{"compound": "Ca3Cu2Mg2P4", "space_group": "P-3m1, #164", "method": "r2SCAN+SOC", "valence-band spin splitting [meV]": 0.00, "coefficient α of the SOC-induced valence-band spin splitting [eV Å]": 0.00, "CB spin splitting [meV]": 0.00, "conduction-band spin-splitting coefficient α [eV Å]": 0.00}
{"compound": "ordered Sr0.5Ca0.5TiN2", "space_group": "P4mm, #99", "method": "r2SCAN+SOC", "valence-band spin splitting [meV]": 0.00, "CB spin splitting [meV]": 0.00}
{"compound": "Ca5O12P2Si", "space_group": "P212121, #19", "method": "r2SCAN+SOC", "valence-band spin splitting [meV]": 0.00, "CB spin splitting [meV]": 0.00}
{"compound": "Bi2Mg4RbSb", "space_group": "P4/mmm, #123", "method": "r2SCAN+SOC", "valence-band spin splitting [meV]": 0.00, "coefficient α of the SOC-induced valence-band spin splitting [eV Å]": 0.00, "CB spin splitting [meV]": 0.00, "conduction-band spin-splitting coefficient α [eV Å]": 0.00}
{"compound": "CuI3Tl2", "space_group": "Pnnm, #58", "method": "r2SCAN+SOC", "valence-band spin splitting [meV]": 0.00, "coefficient α of the SOC-induced valence-band spin splitting [eV Å]": 0.00, "CB spin splitting [meV]": 0.00, "conduction-band spin-splitting coefficient α [eV Å]": 0.00}
{"compound": "Cl6CsLiSn", "space_group": "P312, #149", "method": "r2SCAN+SOC", "valence-band spin splitting [meV]": 5, "CB spin splitting [meV]": 0.00}
{"compound": "thallium metaniobate", "space_group": "R-3, #148", "method": "r2SCAN+SOC", "valence-band spin splitting [meV]": 0.00, "coefficient α of the SOC-induced valence-band spin splitting [eV Å]": 0.00, "CB spin splitting [meV]": 0.00, "conduction-band spin-splitting coefficient α [eV Å]": 0.00}
{"compound": "KBrO3", "space_group": "R3m", "method": "r2SCAN+SOC", "valence-band spin splitting [meV]": 5, "coefficient α of the SOC-induced valence-band spin splitting [eV Å]": 0.09, "CB spin splitting [meV]": 5, "conduction-band spin-splitting coefficient α [eV Å]": 0.16}
{"compound": "AgGaSe4Si", "space_group": "I-4, #82", "method": "r2SCAN+SOC", "valence-band spin splitting [meV]": 29, "CB spin splitting [meV]": 0.00}
{"compound": "ordered AgBr0.75Cl0.25", "space_group": "Pmmn, #59", "method": "r2SCAN+SOC", "valence-band spin splitting [meV]": 0.00, "coefficient α of the SOC-induced valence-band spin splitting [eV Å]": 0.00, "CB spin splitting [meV]": 0.00, "conduction-band spin-splitting coefficient α [eV Å]": 0.00}
{"compound": "BaCeRb2S4", "space_group": "Imma, #74", "method": "r2SCAN+SOC", "valence-band spin splitting [meV]": 0.00, "coefficient α of the SOC-induced valence-band spin splitting [eV Å]": 0.00, "CB spin splitting [meV]": 0.00, "conduction-band spin-splitting coefficient α [eV Å]": 0.00}
{"compound": "AuBaLaSeTe2", "space_group": "Cmcm, #63", "method": "r2SCAN+SOC", "valence-band spin splitting [meV]": 0.00, "coefficient α of the SOC-induced valence-band spin splitting [eV Å]": 0.00, "CB spin splitting [meV]": 0.00, "conduction-band spin-splitting coefficient α [eV Å]": 0.00}